Au2 Ge1 P2 (C2/m) was studied in r2SCAN meta-GGA, where its density equals 9.05 g/cm³, its energy above competing phases equals 71 meV/atom, its cohesive energy equals 3.60 eV/atom and its states at Fermi level equals 0.31 per eV per atom. Within HSE06 with spin-orbit coupling where it matters, at 300 K, Ga2 Sb1 Se4 (P4/nnc) is found to have a density-of-states mass of the holes in HSE06 of 2.16 mₑ. As2 Mg1 (I4122) (temperature: 300, grain: 1) was studied in Boltzmann equation in r²SCAN, where its mean lattice thermal conductivity at 300 K by the Boltzmann equation in r2SCAN equals 7.22 W/(m K), its lattice thermal conductivity in its worst direction at 300 K by the Boltzmann equation in r2SCAN equals 6.25 W/(m K), its ratio of the best direction's lattice thermal conductivity to the worst's at 300 K by the Boltzmann equation in r2SCAN equals 1.47, its mean width of the phonons, as a share of their frequency, at 300 K by the Boltzmann equation in r2SCAN equals 0.82 %, its share of the lattice thermal conductivity that is tunnelling between modes at 300 K by the Boltzmann equation in r2SCAN equals 1.23 % and its mean lattice thermal conductivity in grains of 1 nm at 300 K by the Boltzmann equation in r2SCAN equals 0.501 W/(m K). ordered ZnTe0.875S0.125 (F-43m) was studied in r2SCAN meta-GGA, where its calculated Kane energy of the transition across the least direct gap equals 3.29 eV. stannite Cu2HgGeTe4 (I-42m) was studied in r²SCAN+rVV10 (remark: without scattering by electrons), where its lattice thermal conductivity along a at 300 K by the Boltzmann equation in r2SCAN equals 2.90 W/(m K), its lattice thermal conductivity along b at 300 K by the Boltzmann equation in r2SCAN equals 2.90 W/(m K), its lattice thermal conductivity along c at 300 K by the Boltzmann equation in r2SCAN equals 2.23 W/(m K), its mean lattice thermal conductivity with one isotope of each element at 300 K by the Boltzmann equation in r2SCAN equals 2.70 W/(m K) and its lattice thermal conductivity in its best direction at 300 K by the Boltzmann equation in r2SCAN equals 2.90 W/(m K). La1 S6 Sc3 (P21/m) was studied in r²SCAN+rVV10, where its formation energy equals -2.29 eV per atom. A (110) slab of G-phase Hf6Co16Si7 was studied in r2SCAN meta-GGA, where its surface energy equals 2.47 J/m². RaMn2As2 (I4/mmm) was studied in r2SCAN meta-GGA (remark: without scattering by spins), where its lattice thermal conductivity along a at 300 K by the Boltzmann equation in r2SCAN equals 4.28 W/(m K), its lattice thermal conductivity along b at 300 K by the Boltzmann equation in r2SCAN equals 4.28 W/(m K), its lattice thermal conductivity along c at 300 K by the Boltzmann equation in r2SCAN equals 2.60 W/(m K), its mean lattice thermal conductivity with one isotope of each element at 300 K by the Boltzmann equation in r2SCAN equals 3.72 W/(m K) and its lattice thermal conductivity in its best direction at 300 K by the Boltzmann equation in r2SCAN equals 4.28 W/(m K). ordered ScSe0.5S0.5 (R3m) was studied in r2SCAN meta-GGA, where its bulk modulus equals 97 GPa. Within r2SCAN meta-GGA, Th5CSb3 (P63/mcm) is found to have a width of the hyperbolic range of photon energy of 0.00 eV, a least plasma energy over polarisations of 2.13 eV, a ratio of the second-greatest to the greatest of the three principal plasma energies of 0.50, a transmittance of daylight through a film 200 nm thick of 0.00 % and a plasmonic quality −ε1/ε2 at 555 nm of 0.00. Within r2SCAN meta-GGA, Ir2 O9 Ra4 (P-3m1) is found to have a calculated band gap of 0.00 eV. As4 Cd2 Si1 Sn1 (I-4) was studied in TASK, where its calculated excess of the least direct gap over the band gap in TASK equals 0.00 eV. Within r2SCAN meta-GGA, P3 Se1 Y4 (I4/mmm) is found to have a volume of 23.1 Å³ per atom. Within Meep, on r²SCAN with the gap of HSE06, CaBi2Ta2O9 (Cmc21) is found to have a wire-grid extinction ratio at 248 nm of 4.3 dB and a wire-grid transmittance at 248 nm of 86 %. scheelite-type YVO4 (I41/a) was studied in r2SCAN meta-GGA, where its magnetic moment equals 0.00 μB per atom. Hf1 Li1 Mn1 Se4 (Imma) was studied in r2SCAN meta-GGA, where its free path beyond which half of the heat is carried at 300 K by the Boltzmann equation in r2SCAN equals 26.9 nm and its share of the heat-carrying phonons' scattering that is by four-phonon collisions at 300 K by the Boltzmann equation in r2SCAN equals 15.7 %.